Calculations on a free-standing (001) film of 6 cation layers cut from polar orthorhombic (Pca21) ZrO2 (polar axis c, 1×2 cell, with 2 × (OH⁻ added on the positive face and H⁺ added on the negative face), doped with 2 Nd for Zr and 1 O vacancy per 53 Å² cell, dopants in the outermost cation layer at the polarization's positive face) with r2SCAN+rVV10 (remark: not checked against measurements; includes a lasting rearrangement of the host) yield a mean effective coordination number of Nd of 6.25, a mean bond length of Nd of 2.420 Å, a mean Bader charge of Nd of 2.19 e, a shortest distance from Nd to Nd of 3.66 Å, a shortest distance from Nd to O vacancy of 2.35 Å and a mean change in the bond vectors far from the dopants of 0.02 Å.
With r2SCAN+rVV10, we obtain for a Pca2_1 Hf0.5Zr0.5O2 (001) slab in vacuum (6 cation layers) (polarization parallel to c, Hf and Zr on alternate planes, 1×2 cell, 2 × (OH⁻ added at the polarization's positive face, H⁺ added at its negative face), 2 Nd substituting Hf and 1 O vacancy per 53 Å² cell, dopants in the outermost cation layer at the polarization's positive face) (remark: not checked against measurements; includes a lasting rearrangement of the host) a mean effective coordination number of Nd of 6.25, a mean bond length of Nd of 2.418 Å, a mean Bader charge of Nd of 2.19 e, a shortest distance from Nd to Nd of 3.64 Å, a shortest distance from Nd to O vacancy of 2.04 Å and a mean change in the bond vectors far from the dopants of 0.01 Å.